Computed values

AlB5N5P (P3m1)
functional: rVV10
energy of formation: -0.5 eV/atom

GeSe, isolated sheet
functional: DFT (LDA)
ionization energy: 4.4 eV

ordered GeS0.25Se0.75 (Pmmm)
functional: PET-MAD-S 1.6 (machine-learned potential)
lowest optical phonon at the zone centre (negative if imaginary): -148.6 cm⁻¹

SrCaPBr (P4/mmm)
functional: rSCAN
remark: doubtful: the gap is so narrow that the bands may be crossed or inverted
computed smallest direct gap: 0.117 eV

CdZnSSe (Pmm2), at 1 GPa
functional: PBE+D3(BJ)
volume: 24 Å³/atom

Mg3H4O5 (P-3m1)
functional: GW (G₀W₀@PBE)
computed band gap: 6.6 eV

Pb2Bi2Te5 (Cm)
functional: DFT-PBE
remark: doubtful: it includes the strain energy of another functional's geometry
energy of formation: -0.2 eV/atom
experiment: Pb2Bi2Te5 (P-3m1): formation enthalpy -225 kJ/mol, or -0.259 eV/atom

LaNi3 (R-3m), +0.5% biaxial strain in the (0001) plane
functional: DFT-PBEsol
strain normal to the (0001) plane: -0.443 %

ScCd2 (P6/mmm), at 3 GPa
functional: DFT (r2SCAN)
volume: 21 Å³/atom

TeCl2 (P42/mnm)
functional: r²SCAN+D3(BJ)
energy of formation: -0.4 eV/atom

GeSb2Te4, isolated sheet, -2% biaxial strain in its plane
functional: DFT-PBE
computed band gap: 0.5 eV

Ba2HgB2O6 (R-3m), at 12 GPa
functional: HSE06@PBE
computed smallest direct gap: 3.661 eV

LaAg2 (P6/mmm)
functional: DFT (r2SCAN)
lowest optical phonon at the zone centre (negative if imaginary): 74.61 cm⁻¹

Cu2InAlSe4 (I-4)
functional: DFT-PBEsol
volume: 23 Å³/atom

V2CuAl (P3m1)
functional: SevenNet-0 (machine-learned potential)
volume: 14 Å³/atom

Si2GeO6 (C222), +1.6% uniaxial strain along [100]
functional: DFT-PBE
volume: 15 Å³/atom

ordered Zr0.5Ti0.5O2 (Cm), +2.4% biaxial strain in the (010) plane, other dimensions held
functional: DFT-PBEsol
mean distance to the nearest neighbour: 1.930 Å
shortest distance from Ti to its first shell of neighbours: 1.800 Å
longest distance from Ti to its first shell of neighbours: 2.361 Å

CdHgZn2S4 (P3m1), P3m1 order with 40% unlike pairs
functional: DFT (r2SCAN)
volume: 23 Å³/atom

Li7TaO6 (R3), +0.5% biaxial strain in the (0001) plane
functional: DFT-PBE
remark: doubtful
mean electron mass: 2.54 m_e

hcp Ag (P63/mmc), -0.75% biaxial strain in the (11-20) plane
functional: rVV10
density of states within about 0.2 eV of the Fermi level: 0.293 states/eV per atom
mean Fermi velocity: 13.15 10⁵ m/s
energy relative to the unstrained cell: 0.971 meV/atom
mean in-plane stress, positive in tension: -1.077 GPa

Rb2ScAgBr6 (Fm-3m), +4.5% biaxial strain in the (111) plane
functional: optB88-vdW
hole mass (harmonic mean over directions): 0.762 m_e

Zn4GeSiO8 (I-4)
functional: DFT-PBE
volume: 12 Å³/atom

InGaBN3 (P3m1)
functional: DFT-PBEsol
mean electron mass: 0.18 m_e

CoRu2O4 (Fd-3m)
functional: LAK
remark: doubtful
density of states within about 0.4 eV of the Fermi level: 1.166 states/eV per atom

W2V2Ge3Si5 (Pm)
functional: MS2
density of states within about 0.4 eV of the Fermi level: 0.317 states/eV per atom

Ca2TiPbO6 (P4/mmm)
functional: MACE-MPA-0 (machine-learned potential)
bulk modulus: 146 GPa

ordered Mg0.75Cd0.25 (Pm-3m), +2.4% uniaxial strain along [001]
functional: DFT-PBEsol
remark: without LO-TO splitting
top optical phonon: 253 cm-1

Ag2PbSnSe4 (I-4)
functional: DFT-PBE
hole mass (harmonic mean over directions): 0.732 m_e

ordered Sn0.625Ge0.375O (Imm2)
functional: HSE06@PBE
computed smallest direct gap: 1.093 eV

Co2Ti2O7 (Fdd2)
functional: PBE+U
energy of formation: -2.4 eV/atom

Ti2Cd (I4/mmm)
functional: DFT-PBE
energy of formation: -0.1 eV/atom

Ru3C (Cmcm), at 6 GPa
functional: DFT-PBE
density of states within about 0.2 eV of the Fermi level: 0.924 states/eV per atom